Simulation summary

| Compound | Symmetry | Case | Method | Remark | Result |
|---|---|---|---|---|---|
| GaN(0001) with three Cl for every four top Ga atoms | - | ligand transfer Cl* + Hacac → acac* + HCl, which hands acac to a top Ga atom (originally bonded to 3 N and 2 Cl), 1.05 nm² cell | HSE06-D3(BJ)//r2SCAN+rVV10 | not checked against measurements; includes a rearrangement after desorption; other bonds change too; the polar slab has an unscreened field | desorption energy of the gaseous product -0.17 eV |
| outward diffusion of N at the Cu(100) surface | - | the most weakly bound atom of an adsorbed layer of 5.1 N atoms/nm² (3 per cell), with the others left on the surface, from its most stable site 2.15 to 4.3 Å deep to that up to 2.15 Å deep | r2SCAN+rVV10 on rescaled rev-vdW-DF2 geometries | not checked against measurements | overall barrier (without zero-point energy) 1.06 eV |
| reaction SiH3CH3* → CH3* + SiH3* on Ni-terminated δ-Ni2Si(100) (axes b < a < c) precovered with 7.6 CH3 per nm² | - | 1.05 nm² cell | r2SCAN+rVV10//rev-vdW-DF2 | the same calculation in rev-vdW-DF2 missed its lab check on clean surfaces' barriers; the layer rearranges into a higher form than its reference, and a lower one may exist; the search may have missed a lower arrangement of the layer; only an estimate, as no saddle converged; it binds differently on the clean surface; the clean surface's value is doubtful | energy of the transition state less that on the clean surface, both relative to the gas 3.18 eV |
| OH-terminated β-Ga2O3(010) with 5.8 terminal and 5.8 bridging hydroxyls per nm² | - | surface Ga atom (bonded to 5 O, and to Cl of the adsorbate; 1.8 Å below the adsorbate-free surface's top heavy atom) beside the adsorbed product of the step O-H* + AlCl3 → O-AlCl2* + HCl, coverage 0.73 per nm² | r2SCAN on r2SCAN+rVV10 geometries | the product may have lower forms | Bader charge of Ga (ground state) 1.96 e; Bader charge of Ga (with the core hole, counting its charge) 2.34 e |
| cation–anion codoped Pca2₁ ZrO2 (Y on 3.12% of cation sites, H on 1.56% of anion sites) | - | stress-free, one quasi-random Zr31YO63H cell | r2SCAN+rVV10 | - | volume per cation site 34.03 Å³; mean polar displacement of the anions from their fluorite sites 0.283 Å |
| vacant oxygen site near the boundary between the Al2O3 overlayer and arsenic-terminated In0.5Ga0.5As(001) | - | 1.8 Å into the amorphous Al2O3 from interface 1, the upper As-terminated (001) face of In0.5Ga0.5As against Al2O3 | TASK | one site in one model; shallow levels aren't counted | stable charge across the gap of In0.5Ga0.5As 0.00 e |
| Langmuir–Hinshelwood step cyclo[C(CH3)(O)CHCCHCH](a) + O(a) → cyclo[C(CH3)(O)CHCCCH](a) + OH(a) over Rh(100) | - | - | harmonic transition-state theory on optB88-vdW//rev-vdW-DF2 | the same calculation in rev-vdW-DF2 missed its lab check on barriers | log10 of the forward rate constant in s⁻¹ (200 °C, per site at unit coverages) 0.8; log10 of the forward rate constant in s⁻¹ (300 °C, per site at unit coverages) 2.9; log10 of the forward rate constant in s⁻¹ (400 °C, per site at unit coverages) 4.4; log10 of the backward rate constant in s⁻¹ (300 °C, per site at unit coverages) 3.9 |
| β-Si3N4(0001) terminated with 6.0 NH2 and 6.0 NH groups per nm² | - | reaction Hf-N-H* + TiCl4 → Hf-N-TiCl3* + HCl (next cycle's ligand exchange; following N-H* + HfCl4 → N-HfCl3* + HCl and then N-HfCl3* + NH3 → N-HfCl2(NH2)* + HCl and then N-HfCl2(NH2)* + NH3 → N-HfCl(NH2)2* + HCl and then N-HfCl(NH2)2* + NH3 → N-Hf(NH2)3* + HCl; the grafted Hf is bonded to one N and two NH2 of the surface), 1.50 nm² cell | ωB97M-V//r2SCAN+rVV10 | r2SCAN+rVV10 missed its lab check on barriers; a higher saddle may lie on the way; a lower path may exist; the saddle covers only a later part of the step; the saddle may be that of another motion | activation barrier (from the start of the path) 0.95 eV; transition-state energy (relative to the separated reactants) -1.44 eV; overall barrier (largest rise from any state to a later one, desorption included) 1.26 eV |
| wurtzite ZnO | P63mc | Cu on Zn's site next to Li on Zn's site, charge -1, spin 1/2, about Cs symmetry, nucleus: Zn with 4 O at 1.94 to 1.99 Å, 3.13 Å from the atom with the most spin, mean of 2 alike | DD-PBE0 on HSE06 geometries | the isotropic part lacks core polarization | isotropic ⁶⁷Zn hyperfine coupling a -2.90 MHz; axial ⁶⁷Zn hyperfine coupling b (A∥ = a + 2b) -0.35 MHz |
| reaction AlH(CH3)2* → Al(CH3)2* + H* on Al-terminated γ-TiAl(110) precovered with 8.8 Cl per nm² | - | 1.37 nm² cell | harmonic transition-state theory on r2SCAN+rVV10//rev-vdW-DF2 | the same calculation in rev-vdW-DF2 missed its lab check on clean surfaces' barriers; the surface itself rearranges; the layer rearranges into a lower form than its reference; an adsorbed state may be short-lived; the layer has a lower arrangement that the search missed; counts from the reactant's rearranged layer; the top may be too high, as its layer is in a higher form than the reactant's; the search may have missed a lower arrangement of the layer; may include a further rebuilding of the surface; the layer is metastable; the slab's lower magnetic state isn't used | log10 of the backward rate constant in s⁻¹ (300 °C, per site at unit coverages) 6.7 |
| bare Ag(111) | - | ordered monolayer of the amine C4H11N (R-NH2 → RNH2*, R = butyl) | r2SCAN+rVV10 on rev-vdW-DF2 geometries | this kind of calculation missed its lab check; at one density or more, not every molecule is bonded to the surface | packing density with the lowest energy per molecule (out of 3.97, 4.63 and 5.56) 3.97 molecules/nm² |
| Si dangling bond (backed by two O and one Si) with Al in place of the Si near the interface of SiO2 on Si(001) (model 2) | - | 0.9 Å into the amorphous SiO2 from interface 1 | r²SCAN | one site in one model; the defect moves or rebonds away from this site; not checked against measurements | passivation reaction energy (negative if exothermic) exchanging atoms with fcc Al and Si (Fermi level at mid-gap of Si) -1.45 eV |
| reaction AlH3(N(CH3)3)* → AlH2(N(CH3)3)* + H* on Al-terminated θ-CuAl2(001) precovered with 1.1 hfac per nm² | - | 1.83 nm² cell, hfac: hexafluoroacetylacetonate | rev-vdW-DF2 | this method missed its lab check on clean surfaces' barriers | activation barrier from the adsorbed reactant 0.39 eV; energy of the transition state relative to the gas-phase reactant -1.55 eV |
| fluorinated monoclinic HfO2(-111), with 18.3 F per nm² | - | ligand transfer F* + SiF2Cl2 → Cl* + SiF3Cl, which hands Cl to a top Hf atom (originally bonded to 5 F and 3 O), 1.31 nm² cell | HSE06-D3(BJ)//r2SCAN+rVV10 | r2SCAN+rVV10 missed its lab check on barriers; other bonds change too; the barrier may be largely the molecule's release from another site; the product has a lower form; the starting site has a lower form; the surface is metastable, as it has a lower form | overall barrier (largest rise from any state to a later one, desorption included) 1.20 eV |
| subsurface interstitial S under the Ti(0001) surface | - | 1.9 S atoms/nm², most stable site up to 2.15 Å deep | BEEF-vdW on rescaled rev-vdW-DF2 geometries | the same calculation in rev-vdW-DF2 missed its lab check on pure metals; magnetic, but relaxed without spin | absorption energy (S taken from gaseous H2S minus H2, negative if exothermic) -1.74 eV; energy relative to S on the surface 1.58 eV |
| 4H-SiC | - | S substitutional on Si (S_Si), 4H polytype, charge -2, C1 symmetry, atom: the defect's S, with 2 C as neighbours | r²SCAN | - | on-site force constant (stiffest axis, with all other atoms held) 16.2 eV/Å²; on-site force constant (middle axis, with all other atoms held) 15.2 eV/Å²; on-site force constant (softest axis, with all other atoms held) 13.2 eV/Å² |
| the transition state in the aqueous cleavage of the Si-H bond of SiH2(SiH3)-H (a cluster model of silicon) by water (helped by H3PO4) | - | 3 further explicit waters, etchant at 1 mol/L, direct path with no adduct; at this point: Si-O forms, Si-H breaks and 3 H transfers | ωB97M-V/SMD//B3LYP-D4 | - | Si-H Wiberg bond order (bond to the leaving group) 0.39; intrinsic atomic orbital charge on the central Si 0.63 e; intrinsic atomic orbital charge on the leaving H -0.21 e; Si-O Wiberg bond order (forming bond) 0.37 |
| HfZrO4 | No. 7 | oxygen divacancy (V_O–V_O), on the O site with 2 Hf + 1 Zr neighbours at a mean 2.11 Å and the O site with 2 Hf + 2 Zr neighbours at a mean 2.19 Å, net spin 0 μB at charge +2 and 1 μB at charge +1 | r2SCAN + one-dimensional multiphonon theory with HSE06 coupling | a lower electronic state was found; from an extrapolated curve; near or past the s-wave limit, so it only shows fast capture; such values missed their lab check badly, and real capture can be far faster | direct multiphonon capture cross-section at 300 K (electron capture at charge +2) 8.9e-14 cm² |
| the reaction SiCl4* → SiCl3* + Cl* on Si-terminated IrSi(011) (axes b < a < c) precovered with 7.6 Si per nm² | - | 1.57 nm² cell | optB88-vdW//rev-vdW-DF2 | the same calculation in rev-vdW-DF2 missed its lab check on clean surfaces' barriers; the saddle is mainly another motion than the bond's breaking | activation barrier from the adsorbed reactant 0.45 eV; energy of the transition state relative to the gas-phase reactant -0.08 eV |
| h-BN | No. 194 | Al substitutional on B adjacent to a B-on-N antisite (Al_B–B_N), at the measured lattice, charge +2, atom: Al with 3 N at 2.00 to 2.24 Å and 4 B at 2.11 to 2.53 Å, part of the defect | PBEsol ΔSCF on r2SCAN geometries | such values missed their lab check, which had only other elements | core-level Al 2p binding-energy shift (relative to Al on B's site at charge 0) 3.14 eV |
| tetragonal SrTiO3 | No. 140 | Pt substitutional on Ti (Pt_Ti), charge +1, spin 1/2, about C1 symmetry, nucleus: Pt with 6 O at 1.93 to 1.99 Å, part of the defect and with the most spin | DD-PBE0 on HSE06 geometries | transition-metal guests' couplings missed their lab check; some of the distortion may be the host's own; the orbital term is left out, and may be large | axial ¹⁹⁵Pt hyperfine coupling b (A∥ = a + 2b) -208 MHz |
| gaseous Cu(thd)2 | - | name: bis(2,2,6,6-tetramethyl-3,5-heptanedionato)copper | ωB97M-V//ωB97X-D3(BJ) | - | C 2p share of the orbital emptied by vertical ionization 58 %; O 2p share of the orbital emptied by vertical ionization 37 %; root-mean-square radius of the orbital emptied by vertical ionization 2.0 Å |
| amorphous In-Ga-Zn-O (In:Ga:Zn = 1:3:6) | - | Zn atom (bonded to 4 O at 1.97 to 2.09 Å), defect-free, quenched sample 8 | LAK on r2SCAN geometries | such values missed their lab check; a learned potential made the glass | quadrupole coupling C_Q of ⁶⁷Zn 18.0 MHz |
| clean (001) face of TiSi2 in the C54 structure | - | surface Ti atom (bonded to 8 Si, and to O and C of the adsorbate; 0.1 Å above the adsorbate-free surface's top heavy atom) beside reacted Co(CO)3(NO) (split into C3CoO3 (on Si and Ti), N (on Si and Ti) and O (on Si and Ti)), coverage 0.64 per nm² | PBEsol ΔSCF on r2SCAN+rVV10 geometries | its lab check passed, but had no case like this; the thin slab distorts; the surface is metastable, as it has a lower form; its calibration, in a metal, may not carry over; other products may be lower | core-level Ti 2p3/2 binding energy (from the Fermi level, calibrated to one measured line) 454.00 eV |